Simulation summary

formula  symmetry  case  theory  remark  result  measured
gaseous Ti(NH2)4  -  name: tetraamidotitanium  binary-encounter-Bethe (BEB) theory on Hartree-Fock orbitals with an ωB97M-V threshold  not checked against measurements; Hartree-Fock's electronic state may differ from DFT's  total ionization cross section at an incident electron energy of 10 eV 0.291 Å²; total ionization cross section at an incident electron energy of 12 eV 1.13 Å²; total ionization cross section at an incident electron energy of 15 eV 2.61 Å²; total ionization cross section at an incident electron energy of 20 eV 5.59 Å²; total ionization cross section at an incident electron energy of 30 eV 9.82 Å²; total ionization cross section at an incident electron energy of 50 eV 13.4 Å²  -
metathesis reaction SiH2Cl2 + Al(CH3)3 → SiH2ClCH3 + Al(CH3)2Cl in the gas phase  -  -  ωB97X-D3(BJ)  -  d(Si-Cl) for the reacting bond of reactant 1 2.04 Å; Si-Cl Mayer BO (reacting bond, reactant 1) 1.18; net charge on the Si atom in reactant 1 by Hirshfeld partitioning 0.35 e; length of the reacting Al–C bond in the second reactant 1.96 Å; Mayer bond order of the reacting Al-C bond in the second reactant 1.05; Hirshfeld charge of the aluminum atom in the second reactant 0.59 e  -
clean (110)-oriented RuAl surface  -  W atom (in C4O4W; bonded to 4 C, and to 2 Ru and Al of the surface) of reacted W(CO)6 (split into C4O4W (on Al and Ru) and 2 × CO (on Ru)), surface coverage 1.00 nm⁻²  RPBE ΔSCF on r2SCAN+rVV10 geometries  its lab check passed, but had no case like this; its calibration, in a metal, may not carry over; other products may be lower; less sure for a transition metal in a compound  W 4f7/2 XPS peak position on a Fermi-referenced binding-energy scale calibrated with one measured line 30.89 eV  -
Ru  P6_3/mmc  shear plane (10-10), shear direction [-12-10], remaining stresses zero  r2SCAN meta-GGA  -  modulus of rigidity at low strain 202 GPa  -
ferroelectric LiNbO3  R3c  point defect B_i  DD-RSH-CAM  this charge state isn't settled  B–O nearest-neighbour bond length for charge +3 1.35 Å; B–O nearest-neighbour bond length for charge +2 1.35 Å; B–O nearest-neighbour bond length for charge 0 1.43 Å  -
NiSi  Pnma  (111) surface, outer planes as cut: Si/Si/Ni/Si at depths of 0.0/0.1/0.2/0.4 Å, axes: 5.2 × 3.4 × 5.6 Å  rev-vdW-DF2  not checked against measurements  WF 4.97 eV  NiSi (Pnma): work function = 4.82 eV
[Ta(C3H2O4)(OH)3(H2O)](aq)  -  distorted octahedral, singlet, ligand bound by 2 carboxyl O; ligand, in any protonation state: malonate  B3LYP-D4/C-PCM with no outer waters  -  shortest Ta–ligand bond distance among the carboxyl O donors 2.039 Å; longest Ta–O coordination bond length to a carboxyl donor atom 2.050 Å; shortest distance from Ta to a coordinated hydroxide oxygen 1.905 Å; longest Ta–OH bond 1.910 Å; distance between tantalum and the coordinated water oxygen 2.288 Å  -
InAl7N8  Cm  interstitial Cl, an ordered alloy  DD-RSH-CAM  a lower state may be missing; not converged with the cell's size; a charge may not be stable; this method missed its lab check on levels  ZPL (h⁺ capture at q = -1) 3.72 eV; reorganisation energy λ for hole capture by a centre of charge -1 0.99 eV; average vibrational quantum for hole capture by a center of charge -1 68 meV; HR factor S, lower limit (h⁺ capture, charge state -1) 14.5; classical barrier for nonradiative hole capture in charge state -1 1.88 eV; vertical emission energy for radiative hole capture by the -1 state 2.73 eV  -
anti-aligned bilayer HfS2 under interlayer sliding (initial stacking AbC AcB, final stacking AbC BaC)  -  at 8 GPa vertical pressure, sites listed from the bottom up, capitals for anions  rev-vdW-DF2  the same calculation in r2SCAN+rVV10 missed its lab check; sensitive to the choice of valence shells  width of a shear domain wall in the Frenkel–Kontorova model 2.22 nm  -
CSn3Zr5  P6_3/mcm  r2SCAN-optimized geometry  LAK + Boltzmann transport with a constant relaxation time  the same calculation in r2SCAN missed its lab check on Hall coefficients for a constant mean free path; so anisotropic that a polycrystal's value can lie far from the mean  295 K ordinary Hall coeff. (low field, B along a, − for electrons, + for holes) -5.70 ×10⁻¹⁰ m³/C; 295 K low-field ordinary Hall coefficient (B along c, electrons negative, holes positive) -9.96 ×10⁻¹⁰ m³/C; direction-averaged initial slope dρ_H/dB of the ordinary Hall resistivity at 295 K (negative if electron-like) -7.12 ×10⁻¹⁰ m³/C  -
diamond cubic Si  -  point defect Sc_Si, charge state +1, Sc relaxed off-center  HSE06 hybrid DFT  rough, as its electronic state depends on the k-points; rough, as it relaxed to another structure than r2SCAN's; that move may be an artifact of one k-point; rough, as its distortion may be an artifact of one k-point  on-site IFC of Sc (softest axis) 4.9 eV/Å²; Sc self-force constant in the principal direction of intermediate stiffness 6.7 eV/Å²; on-site spring constant k_max of scandium in the direction of greatest stiffness 12.5 eV/Å²  -
beta-Ga2O3  -  point defect Re_Ga, 4i Wyckoff site, 6 O neighbours, mean distance 2.00 Å  HSE06 hybrid DFT  -  zero-phonon energy for electron capture at a centre of charge +2 2.45 eV; structural relaxation energy after a defect of charge +2 captures an electron 1.03 eV; average phonon energy for electron capture in charge state +2 85 meV; S (Huang–Rhys, lower bound) for e⁻ capture at q = +2 12.0; classical barrier for nonradiative electron capture in the +2 charge state 0.49 eV; photoluminescence peak energy for radiative recombination of a conduction-band electron with the defect in charge state +2 1.42 eV  -